Calculated properties

At the DFT (PBEsol) level, ZrNbN2 (space group P-6) shows a calculated bandgap energy of 0.00 eV.
At the r2SCAN meta-GGA level, Fr2K3I2Br3 (space group C2/m) shows a ΔEf of -1.93 eV/atom.
At the r2SCAN meta-GGA level, Cu2Ga2TeSe3 (space group C2) shows a ΔEf of -0.51 eV/atom.
At the GAM level, Co6In2CN (space group Fm-3m) shows a bulk modulus of 160 GPa.